Simulation summary

r2SCAN+rVV10 predicts that wurtzite AlN with Sc on 41.7% of the cation sites, with the dopants filling adjacent basal planes in turn (stress-free, Al28Sc20N48 cell, lowest unconstrained path found for polarization reversal in 48 formula units) has a volume per cation at the transition state of 23.15 Å^3, a c/a ratio at the saddle point of 1.360 and a calculated E_gap (at the transition state) of 2.90 eV. optB88-vdW//r2SCAN+rVV10 predicts that the reaction Ru(acac)3 → Ru(acac)2* + acac* (Ru(acac)3 = tris(acetylacetonato)ruthenium) on amorphous TiO2 surface bearing 4.1 OH groups per nm² (1.46 nm² cell) (remark: r2SCAN+rVV10 missed its lab check on barriers; one patch of a glass that a learned potential made) has a ΔE_TS (vs. separated reactants) of -0.25 eV. LDA gives Mg-substituted polar orthorhombic Hf0.5Zr0.5O2 with Mg on 3.12% of cation sites and 1.56% of the O sites vacant to compensate it (clamped to the polar phase's (111) plane at 0% biaxial strain, in its own lowest orientation, one quasi-random Zr16Hf15MgO63 cell) (remark: not checked against measurements) a shortest lattice parameter of the pseudocubic cell of 5.004 Å, an intermediate pseudocubic lattice constant of 5.023 Å and a maximum pseudocubic lattice parameter of 5.189 Å. scalar-relativistic CCSD(T) gives a single gas-phase pair of neutral Ne and Tc atoms (lowest electronic state found, relative to the separate atoms) (remark: not checked against measurements) an interaction potential at an internuclear distance of 1.3 Å of 20.03 eV, an interaction potential at an internuclear distance of 1.4 Å of 13.24 eV, an interaction potential at an internuclear distance of 1.5 Å of 8.974 eV, an interaction potential at an internuclear distance of 1.6 Å of 6.344 eV, an interaction potential at an internuclear distance of 1.8 Å of 2.912 eV and an interaction potential at an internuclear distance of 2 Å of 1.468 eV. transition-state theory with Eckart tunneling on ωB97M-V//ωB97X-D3(BJ) gives the gas-phase reaction CH3CH2SH + SiH(OSiH3)3 → H2 + Si(OSiH3)3(SCH2CH3) (second reactant: a molecular model of a hydride; surface modeled: silica) (remark: not checked against measurements) a log₁₀[k_∞(100 °C)/(cm³ molec⁻¹ s⁻¹)] of -42.5, a log₁₀[k_∞(200 °C)/(cm³ molec⁻¹ s⁻¹)] of -37.0, a log₁₀[k_∞(300 °C)/(cm³ molec⁻¹ s⁻¹)] of -33.4 and a log₁₀[k_∞(400 °C)/(cm³ molec⁻¹ s⁻¹)] of -30.7. r²SCAN predicts that an O atom (bonded to 1 Ga and 3 Zn; 2.59 Å from the defect) at an O vacancy (charge +2; the missing O was bonded to 2 Ga and 1 Zn; nearest metals Ga at 1.6 Å, Zn at 1.9 Å, Zn at 2.5 Å, Ga at 2.8 Å and Zn at 3.1 Å) in amorphous InGaZnO4 (remark: such values missed their lab check; a learned potential made the glass; includes a lasting rearrangement of the glass) has a ¹⁷O NMR quadrupolar coupling parameter C_Q of 1.89 MHz and an EFG asymmetry parameter η of 0.46. r²SCAN gives a Zn atom (bonded to 5 O; to 4 O without the defect; 3.38 Å from the defect) at interstitial H (charge -1; as H on metal; nearest metals Ga at 1.7 Å, In at 2.1 Å, In at 2.4 Å, Zn at 2.8 Å and In at 3.0 Å) in amorphous In-Ga-Zn oxide (In:Ga:Zn = 1:2:1) (remark: not checked against measurements; a learned potential made the glass; usually not the lowest form at this charge; includes a lasting rearrangement of the glass; without the cell's charged background, about 0.2 eV higher per unit of positive charge; with the core hole its sign may differ) a Zn 1s binding energy shift in the initial-state approximation, relative to the Zn mean in the pristine film of -0.31 eV and a ΔE_B(Zn 1s, initial state) with respect to the same site in the defect-free cell of -0.23 eV. PBE0-D3(BJ) predicts that the gas-phase reaction AlEt2Cl → AlHEtCl + C2H4 (remark: the same calculation in ωB97M-V missed its lab check; the saddle lies below the separated products) has a one-step enthalpy of the transition state relative to the reactants at 298 K of 132.3 kJ mol⁻¹ and a one-step activation entropy at 298 K and 1 bar of -13 J/(mol K). HSE06 predicts that HfO2:Gd (6.25 cat%) in the monoclinic P21/c phase with compensating V_O on 1.56% of sites (stress-free, one quasi-random Hf30Gd2O63 cell) has an average clamped static dielectric constant of 16.9, a lowest eigenvalue of the clamped static dielectric tensor of 14.6, an intermediate principal low-frequency dielectric constant at constant strain, ionic plus electronic of 17.3 and a highest principal component of the static clamped-strain permittivity of 18.9. LDA predicts that Al-substituted polar orthorhombic HfO2 with Al on 6.25% of cation sites and 1.56% of the O sites vacant to compensate it ((111) film at -1% biaxial strain, one quasi-random Hf30Al2O63 cell, single domain, axis 1 the long one and 3 along the polarization as counted from fluorite) (remark: not checked against measurements) has an elastic modulus C44 of 81 GPa, an elastic modulus C55 of 75 GPa and an elastic modulus C66 of 115 GPa. PBEsol (partly with r2SCAN force constants) + T-matrix and Boltzmann transport predicts that Si_In in bixbyite In2O3 (S6-symmetric In site, charge +1, no free-carrier scattering, 1e20 defects/cm³) (remark: the same calculation in r2SCAN missed its lab check on dopants that give free carriers; the defect's scattering is probably a little low) has a ⟨τ_ph-def⁻¹⟩ at 0.5 THz of 0.019 ns⁻¹, a ⟨τ_ph-def⁻¹⟩ at 1 THz of 0.30 ns⁻¹, a ⟨τ_ph-def⁻¹⟩ at 1.5 THz of 1.6 ns⁻¹, a ⟨τ_ph-def⁻¹⟩ at 2 THz of 5.5 ns⁻¹, a ⟨τ_ph-def⁻¹⟩ at 3 THz of 35 ns⁻¹ and a ⟨τ_ph-def⁻¹⟩ at 4 THz of 60 ns⁻¹. r2SCAN+rVV10 gives a rutile cell of 16 TiO2 formula units with substitution of 1 La for Ti and 1 F for O (lowest arrangement found, stress-free, space group Cm, the ideal rutile cell's axes a ≤ b) (remark: not checked against measurements; the rutile cell is partly reconstructed; the rutile cell can't hold a distortion that may lower it) a unit-cell edge length a of 4.625 Å, a lattice constant b of 4.633 Å, a c of 3.021 Å, a V_f.u. of 32.35 Å^3 and a maximum deviation of the cell angles from 90° of 1.5 degrees.